Calculated properties

## zirconium tin sulfide (ZrSnS4), 2D sheet, on the lattice of TiSnS4
PBEsol results
mean distance to the nearest neighbour: 2.522 Å
height between the outermost atoms: 3.050 Å
mean distance from the Zr site to its 6 nearest neighbours: 2.542 Å